Calculated properties

Compound & Symmetry & System & Functional & Remark & Result \\
\hline
N(CH$_{3}$)$_{2}$_ads + HCOOH_ads → HN(CH$_{3}$)$_{2}$_ads + HCOO_ads over Mo(110) & - & - & harmonic transition-state theory on r2SCAN+rVV10//rev-vdW-DF2 & the same calculation in rev-vdW-DF2 missed its lab check on barriers & log10 of the site-normalized forward rate constant in s⁻¹ at unit coverages, 200 °C 5.8; log10 of the site-normalized forward rate constant in s⁻¹ at unit coverages, 300 °C 7.1; log10 of the site-normalized forward rate constant in s⁻¹ at unit coverages, 400 °C 8.0; log10 of the reverse rate constant in s⁻¹ at 300 °C, per site at unit coverages 3.7 \\
Co & Fm-3m & N migration by the interstitial mechanism, ferromagnetic, under 1 bar of N2, as if the solution stayed dilute and no compound formed & PBEsol + harmonic transition-state theory on rescaled RPBE geometries and vibrations & the same calculation in RPBE missed its lab check on diffusivities & log₁₀ of the permeability Φ (atoms m⁻¹ s⁻¹) at 400 °C 7.7; log₁₀ of the permeability Φ (atoms m⁻¹ s⁻¹) at 800 °C 11.7 \\
GeCl⁻ formation by electron attachment to gas-phase GeCl$_{2}$ with loss of a neutral chlorine atom & - & - & PBE0-D3(BJ)//ωB97X-D3(BJ) & not checked against measurements & thermochemical threshold at 0 K 2.74 eV \\
Al-doped polar orthorhombic Hf$_{0.5}$Zr$_{0.5}$O$_{2}$ (Pca2₁) with Al on 12.5% of cation sites and charge-compensating vacancies on 3.12% of O sites & - & at zero stress, single quasirandom Hf$_{14}$Zr$_{14}$Al$_{4}$O$_{62}$ supercell without domain walls, tensor axes: 1 long axis, 3 along P (P = 0 in fluorite) & r2SCAN+rVV10 & not checked against measurements; the polar phase is strongly distorted; a more distorted form of the stress-free polar phase is lower; linear only in small strains & elastic stiffness constant C$_{11}$ 305 GPa; elastic stiffness constant C$_{22}$ 376 GPa; elastic stiffness constant C$_{33}$ 356 GPa; elastic stiffness constant C$_{23}$ 121 GPa; elastic stiffness constant C$_{13}$ 93 GPa; elastic stiffness constant C$_{12}$ 122 GPa \\